First-principles data

According to r2SCAN+rVV10, an isolated W atom on a single MoTe<sub>2</sub> layer (without surface reaction) (remark: this method missed its lab check; an atom lies within the surface; rests on an intact structure that is metastable against reacting with the surface) has an adatom binding energy E<sub>b</sub>, free-atom reference (positive = bound) of 4.99 eV.
According to r2SCAN+rVV10, a single Ag atom adsorbed on Ta(110) (without surface reaction) (remark: this method missed its lab check) has an adatom binding energy E<sub>b</sub>, free-atom reference (positive = bound) of 3.46 eV.
At the rev-vdW-DF2 level, an isolated Ni adatom on a 1T-HfS<sub>2</sub> monolayer (without surface reaction) (remark: the same calculation in r2SCAN+rVV10 missed its lab check; the program warned about an electronic state) shows an adatom binding energy E<sub>b</sub>, free-atom reference (positive = bound) of 4.44 eV.
At the rev-vdW-DF2 level, a single Bi adatom on monolayer MoS2 (unreacted with the surface) (remark: the same calculation in r2SCAN+rVV10 missed its lab check) shows an adatom binding energy E<sub>b</sub>, free-atom reference (positive = bound) of 0.42 eV.
At the r2SCAN+rVV10 level, an isolated W adatom on clean β-Mo<sub>2</sub>N(001) (without surface reaction) (remark: this method missed its lab check; rests on an intact structure that is metastable against reacting with the surface; the slab's magnetism may be an artefact) shows an adatom binding energy E<sub>b</sub>, free-atom reference (positive = bound) of 5.32 eV.
According to rev-vdW-DF2, a single Cu adatom on bare Ge(100), with buckled dimers (p(2×2)) (unreacted with the surface) (remark: the same calculation in r2SCAN+rVV10 missed its lab check; an atom lies within the surface) has an adatom binding energy E<sub>b</sub>, free-atom reference (positive = bound) of 2.59 eV.
According to rev-vdW-DF2, a single Sb adatom on monolayer h-BN (unreacted with the surface) (remark: the same calculation in r2SCAN+rVV10 missed its lab check) has an adatom binding energy E<sub>b</sub>, free-atom reference (positive = bound) of 0.18 eV.
According to RPBE, a single Ru atom adsorbed on Cu(100) (without surface reaction) (remark: the same calculation in r2SCAN+rVV10 missed its lab check) has an adatom binding energy E<sub>b</sub>, free-atom reference (positive = bound) of 3.18 eV.
According to DFT-PBEsol, a single Cu adatom on 4H-SiC(0001), with one H on each top Si atom (without surface reaction) (remark: the same calculation in r2SCAN+rVV10 missed its lab check) has an adatom binding energy E<sub>b</sub>, free-atom reference (positive = bound) of 1.02 eV.
According to HSE06+D3(BJ)//r2SCAN+rVV10, a single Au adatom on Si(111), with one H on each top Si atom (including any reaction with the surface) (remark: the same calculation in r2SCAN+rVV10 missed its lab check; it reacts with the surface, and a lower structure may well be missing) has an adatom binding energy E<sub>b</sub>, free-atom reference (positive = bound) of 0.90 eV.
According to RPBE, a single Ta atom adsorbed on Ru(0001) (without surface reaction) (remark: the same calculation in r2SCAN+rVV10 missed its lab check) has an adatom binding energy E<sub>b</sub>, free-atom reference (positive = bound) of 7.21 eV.
According to r2SCAN+rVV10, a single Rh adatom on TiN(111), with a full layer of NH in the places of the next N (unreacted with the surface) (remark: this method missed its lab check; rests on an intact structure that is metastable against reacting with the surface; an idealized termination) has an adatom binding energy E<sub>b</sub>, free-atom reference (positive = bound) of 2.28 eV.
According to DFT-PBEsol, a single Ti adatom on clean ZrN(100) (without surface reaction) (remark: the same calculation in r2SCAN+rVV10 missed its lab check) has an adatom binding energy E<sub>b</sub>, free-atom reference (positive = bound) of 3.85 eV.
According to DFT-PBEsol, one Al adatom on the clean monoclinic HfO<sub>2</sub>(-111) surface (without surface reaction) (remark: the same calculation in r2SCAN+rVV10 missed its lab check; rests on an intact structure that is metastable against reacting with the surface) has an adatom binding energy E<sub>b</sub>, free-atom reference (positive = bound) of 2.38 eV.
According to RPBE, a single silver adatom on bare WC(0001) ending in W (without surface reaction) (remark: the same calculation in r2SCAN+rVV10 missed its lab check) has an adatom binding energy E<sub>b</sub>, free-atom reference (positive = bound) of 2.18 eV.
According to r2SCAN+rVV10, one Cu adatom on the clean monoclinic ZrO<sub>2</sub>(-111) surface (without surface reaction) (remark: this method missed its lab check) has an adatom binding energy E<sub>b</sub>, free-atom reference (positive = bound) of 1.63 eV.